Calculated properties

- trigonal LaAu₂CdGa₂ in P-3m1, #164, +3% axial strain along [0001] at fixed cross-section: r2SCAN DOS near EF (about ±0.2 eV) 0.474 states/eV per atom, σ_uniaxial (tensile > 0) 2.780 GPa
- tetragonal WPdNi₂Ge₂ in P4mm, #99: r2SCAN+rVV10 DOS near EF (about ±0.2 eV) 0.741 states/eV per atom
- tetragonal Ti₂VPtN in P4/mmm, #123, -1.5% isotropic strain within the (110) plane: PBEsol DOS near EF (about ±0.2 eV) 0.662 states/eV per atom, E_strained − E_unstrained 8.500 meV per atom, ⟨σ∥⟩ (tension positive) -6.973 GPa
- trigonal Co₃AuAl₄ in P3m1, #156: r2SCAN DOS near EF (about ±0.2 eV) 0.479 states/eV per atom, spin polarisation near the Fermi level -37.54 %, largest single-site spin moment (m_max) 1.829 μ_B
- hexagonal Ta₄SnC₂Se in P-6m2, #187, uniaxially strained by +3% along [1-100]: AM05 DOS near EF (about ±0.2 eV) 0.360 states/eV per atom
- hexagonal Sr₂PdLiAs₂ in P-6m2, #187: revTPSS DOS near EF (about ±0.2 eV) 0.505 states/eV per atom
- trigonal CrIrGa in P3m1, #156: MS2 DOS near EF (about ±0.2 eV) 0.605 states/eV per atom, spin polarisation near the Fermi level 82.53 %, largest single-site spin moment (m_max) 3.080 μ_B
- TaRuCo2 in P4/mmm, -1.2% uniaxial strain along [100]: r2SCAN DOS near EF (about ±0.2 eV) 0.891 states/eV per atom, Fermi velocity averaged over the Fermi surface 3.470 10⁵ m/s, E_strained − E_unstrained 1.208 meV per atom, σ_uniaxial (tensile > 0) -2.544 GPa
- Nb2C in P-3m1, +0.75% biaxial strain in the (10-10) plane: LAK DOS near EF (about ±0.2 eV) 0.281 states/eV per atom, Fermi velocity averaged over the Fermi surface 3.727 10⁵ m/s
- tetragonal InGaAsSb in P4/mmm, #123: r2SCAN DOS near EF (about ±0.2 eV) 0.545 states/eV per atom, Fermi velocity averaged over the Fermi surface 8.186 10⁵ m/s
- tetragonal CrHfPt₆ in P4/mmm, #123: LDA (VWN) DOS near EF (about ±0.2 eV) 1.002 states/eV per atom, spin polarisation near the Fermi level 58.59 %, largest single-site spin moment (m_max) 2.817 μ_B
- hexagonal VCu₃ in P6₃/mmc, #194: LDA DOS near EF (about ±0.2 eV) 0.878 states/eV per atom, largest single-site spin moment (m_max) 1.244 μ_B